Calculations on cubic ordered CsBr0.5Cl0.5 in Fm-3m, cubic with DFT-r2SCAN yield a volume of 38.1 Å³/atom.
Calculations on the (0001) surface of Ag in R-3m (21.0 Å film) with SCC-DFTB (tight binding) yield a surface energy of 1.05 J/m2. Experimentally, Ag (Fm-3m) has a mean surface energy of 1.13 J/m² (solid-vapor).
With rVV10, we obtain for trigonal MoN2Ti(10-10) surface in P-3m1, trigonal (7.3 Å thick) (remark: doubtful: it includes the strain energy of another functional's geometry) a surface energy of 2.33 J/m2.
Calculations on the (11-20) surface of GaAlO3 in R3c (9.9 Å film) with DFT (LDA) yield an electron affinity of 5.35 eV.
Calculations on the Mo_Ta defect in cubic Laves phase Co2Ta (25% Mo doping) with DFT-PBE yield a density of states within about 0.4 eV of the Fermi level of 1.549 states/eV per atom, a spin polarisation near the Fermi level of -9.03 % and a largest spin moment on one atom of 0.299 μB.
Calculations on B2 RuTi(110) surface in Pm-3m, cubic (10.9 Å thick) with DFT-r2SCAN yield a density of states within about 0.2 eV of the Fermi level of 0.628 states/eV per atom.
Calculations on the (100) surface of In2AlSb3 in I-4m2 (4.5 Å film) with PBE+D3(BJ) yield a theoretical band gap of 1.17 eV.
Calculations on tetragonal Hg2PbS5Sn2 in I4/mmm, tetragonal with r²SCAN+rVV10 (remark: doubtful: the cell's symmetry or starting geometry may have kept it from a lower structure) yield a volume of 23.2 Å³/atom.
Calculations on monoclinic Ni4Pd in C2/m, monoclinic with DFT-PBE yield a magnetic moment of 0.59 μB/atom.
With DFT (LDA), we obtain for the (100) surface of Cd3STe2 in I-4m2 (4.5 Å film) an ionization potential of 5.54 eV.
Calculations on the neutral V_B defect in hexagonal B2Re (simulation box of 54 atoms) with DFT-PBEsol yield a density of states within about 0.4 eV of the Fermi level of 0.269 states/eV per atom.
Calculations on tetragonal Au2Pd in I4/mmm, tetragonal with DFT-PBE yield a volume of 17.0 Å³/atom.